DFT results

Within RPBE on rescaled rev-vdW-DF2 geometries, the NbSi2(10-12) slab with one In atom substituted at the Nb site 4.1 Å below its Si-terminated surface (remark: the same calculation in rev-vdW-DF2 missed its lab check on pure metals) is found to have a ΔE for host + InH3(g) → host with In in place of one Nb + 3/2 H2(g) + Nb(s) of 2.54 eV.

The reaction AlMe3 → C3H8Al* + H* (by C-H scission; AlMe3 = trimethylaluminium) at a full inhibitor layer of bis(dimethylamino)dimethylsilane (bound by SiMe2(NMe2)2 → SiC6H17N2* + ½ H2; 1.9 per nm²) on clean ruthenium (0001) surface (1.57 nm² surface unit cell, gas-phase pressure of 10 Pa) was studied in transition-state theory on optB88-vdW//r2SCAN+rVV10 (remark: not checked against measurements; an unconfirmed saddle; other bonds change too; the inhibitors move aside, over an unknown barrier; with estimated vibrations), where its Ea(from adsorbed state, 250 °C) in the Arrhenius rate law equals 0.73 eV, its common logarithm of the forward reaction rate coefficient (per second, from the adsorbed state) at 250 °C equals 6.1, its log10 of the reverse rate constant in s⁻¹ at 250 °C equals 6.6 and its log10 of the reactive sticking coefficient at 250 °C equals -1.8.